r²SCAN molecular dynamics predicts that one impact of a neutral 25 eV He atom on uncovered W(100) substrate (incident along the normal, on a line that passes 1.36 Å from W at the top and 1.23 Å from W 1.5 Å below the top, slab at 0 K) (remark: not checked against measurements; the slab is thin for this impact; one trajectory, not a mean) has a N_broken (slab bonds, final) of 0.00.

PBEsol molecular dynamics gives one impact of a neutral 6.8 eV Xe atom on uncovered Pt(111) substrate (impact at 45° to the surface normal on a slab at 0 K, incoming line at perpendicular distances of 0.88 and 1.29 Å from two uppermost Pt atoms) (remark: not checked against measurements; one trajectory, not a mean) a N_broken (slab bonds, final) of 0.00.

PBEsol molecular dynamics predicts that one impact of a neutral 25 eV H atom on bare m-HfO2(-111) surface (incident along the normal, aimed at a point 0.1 Å from the highest Hf atom, on a line that passes 1.69 Å from O at the top and 0.10 Å from Hf 0.9 Å below the top, slab at 0 K) (remark: not checked against measurements; one trajectory, not a mean) has a N_broken (slab bonds, final) of 0.00.

r²SCAN molecular dynamics predicts that one impact of a neutral 35 eV Ar atom on amorphous SiO2 with 1.4 free OH per nm² (incident along the normal, aimed at a point 0.1 Å from the highest Si atom, on a line that passes 1.28 Å from O at the top and 1.96 Å from H 0.1 Å above the top, slab at 0 K) (remark: not checked against measurements; a longer run might end differently; one trajectory, not a mean; a learned potential made the glass) has a number of the slab's bonds left broken (between the atoms that remain, after relaxing) of 1 and a number of new bonds in the slab (between the atoms that remain, after relaxing) of 2.

r²SCAN molecular dynamics predicts that one impact of a neutral 14 eV Ar atom on graphite(0001) surface (impact at 60° to the surface normal on a slab at 0 K, incoming line at perpendicular distances of 1.80 and 0.95 Å from two uppermost C atoms) (remark: not checked against measurements; one trajectory, not a mean) has a N_broken (slab bonds, final) of 0.00.